{"formula": "SiI3N(C(CH3)(NCH3))(CH3)* → Me-amd* + SiI3* on Si-terminated IrSi(011) (b < a < c)", "case": "Me-amd: N,N'-dimethylacetamidinate", "xc": "r²SCAN+rVV10//rev-vdW-DF2", "remark": "the same calculation in rev-vdW-DF2 missed its lab check; the path may rise further; a lower path, on which other bonds change too, may exist; only an estimate, as no saddle converged; further bonds break past the saddle", "transition-state energy referenced to the vapour-phase reactant [eV]": -1.22}